Calculated properties

Re2SSeTe2 in P3m1
functional: r2SCAN+rVV10
ΔHf: 0.0 eV atom⁻¹

SrO2 (strontium oxide) in I4/mmm, on the lattice of BaO2
functional: GW (G0W0@PBE)
calculated band gap: 4.9 eV

SnOS in P2_13
functional: DFT-PBE
remark: doubtful
isotropic aggregate VP: 4.357 km s⁻¹
shear sound speed (polycrystalline): 1.454 km s⁻¹
Debye temperature from elastic constants: 192.4 K

LiScO2 (lithium scandium oxide) in P6_3/mmc
functional: DFT-HSE06
calculated band gap: 5.5 eV

TiSiS2 in Pmm2
functional: DFT (LDA)
remark: without LO-TO splitting
highest optical phonon frequency at Γ: 335 1/cm

Mg2CdZnSe4 in P4/mmm
functional: DFT-PBE
remark: doubtful
electronic density of states near the Fermi level (within about 0.2 eV): 0.108 states/eV per atom

Ga4TeSe2S in Cm, -2.4% biaxial strain in the (001) plane
functional: rev-vdW-DF2
largest Se–ligand distance in the first coordination shell: 2.462 Å
lattice strain perpendicular to the (001) planes: 1.871 %

Ba3SrMn4F16 (barium strontium manganese fluoride) in Cm
functional: PBE+U
net magnetization: 0.0 Bohr magnetons per atom

SiO2 in P6_322, -1.5% biaxial strain in the (11-20) plane
functional: DFT-PBE
remark: doubtful: the cell may not be fully relaxed
a-axis length: 5.047 Å
crystallographic density Dx: 2.109 g/cm3
mean nearest-neighbour distance: 1.613 Å
shortest bond length from Si to its first coordination sphere: 1.604 Å
largest Si–ligand distance in the first coordination shell: 1.624 Å
lattice strain perpendicular to the (11-20) planes: 0.291 %
measured: unstrained SiO2 (tridymite, hexagonal P6322): a = 5.05, c = 8.25 Å (high-temperature form, exists 350-465 C); unstrained SiO2 (α-tridymite): density = 2.27 g/cm³ (298 K)

TaNbO5 in P2/m
functional: HSE06@PBE
calculated Eg (direct): 4.592 eV

ordered In1.5Al0.5O3 in Cm
functional: MACE-MPA-0 (machine-learned potential)
lowest zone-centre optic mode frequency (negative when imaginary): 55.91 1/cm

ordered Sn0.125Si0.375Ge0.5 in P3m1
functional: DFT-PBEsol
ΔHf: 0.1 eV atom⁻¹

Cu2PI in P3m1
functional: PBEsol+D3(BJ)
electronic density of states near the Fermi level (within about 0.2 eV): 0.595 states/eV per atom
average vF: 4.740 10⁵ m/s

Ca3AsSb in Pmm2, +2% biaxial strain in the (001) plane
functional: PET-OMAD-S (machine-learned potential)
ΔE vs. the undeformed cell: 5.439 meV per atom
half-trace of the in-plane stress tensor (compression negative): 1.215 GPa

PdCo2 intermetallic in P-3m1
functional: DFT-PBEsol
electronic density of states near the Fermi level (within about 0.2 eV): 0.852 states/eV per atom
average vF: 3.787 10⁵ m/s
spin polarisation in the vicinity of the Fermi level: -60.61 %
highest spin moment of any atom: 1.761 μB

LiVAs2O7 in P2_1
functional: PBE+U
ΔHf: -2.0 eV atom⁻¹